Task: estimate the PBEsol+DMFT result for NiAgAl2 (Fm-3m).
Answer: largest lasting moment of a d shell in the paramagnet 0.013 μB, largest instantaneous moment of a d shell 0.921 μB and mass enhancement of the quasiparticles 1.076